* Au4Ag2ZnCd (I4/mmm), +3% uniaxial strain along [110]: DFT-HSE06 minimum optical phonon frequency ω_min at the Γ point (imaginary modes negative) 51.96 1/cm
* cubic BaOsO₃, P = 16 GPa: DFT-r2SCAN minimum optical phonon frequency ω_min at the Γ point (imaginary modes negative) 145.0 1/cm
* Ti2PdAg (Fm-3m): MACE-MPA-0 (machine-learned potential) minimum optical phonon frequency ω_min at the Γ point (imaginary modes negative) 44.52 1/cm
* tetragonal strontium calcium tin oxide (SrCa₂SnO) (P4/mmm, No. 123): DFT-PBEsol minimum optical phonon frequency ω_min at the Γ point (imaginary modes negative) 91.87 1/cm